We ran DD-r2SCAN on the P_Si–F_O pair in sinoite (Si2N2O) (most stable geometry for each charge state) (remark: not checked against measurements) and found that its relaxation volume at charge +1, Fermi level at the top of the valence band is 2.9 Å3 and its V_rel (q = +1, EF = CBM) is 13.1 Å3.
When a Co_i center in monoclinic ZrO2 (P21/c) (lowest-energy structure on the migration pathway) is calculated with HSE06 (remark: a rival form or path lies close; not checked against measurements), the relaxation volume at charge +3, Fermi level at the top of the valence band is 8.0 Å3 and the V_rel (q = +3, EF = CBM) is 6.3 Å3.